First-principles data

* ScOCl, I atom occupying a Cl lattice site in a sheet, 1 of 8 replaced: mTASK calculated largest energy gap near the Fermi level 4.594 eV, calculated electronic gap between occupied and empty levels 4.594 eV
* tetragonal ordered Ag6Sn0.5Ge0.5SO8 (I-4m2): MACE-MPA-0 (machine-learned potential) V/N 15.0 Å3/atom
* trigonal AuAl (P-31m), Sn atom occupying an Al lattice site, 1 of 18 replaced: PBEsol substitution energy E_sub 0.96 eV
* Ti2NbZn3 (P4/mmm), Ta substituting for Ti, 1 in 8: LDA density of states within about 0.4 eV of the Fermi energy 0.828 states/eV per atom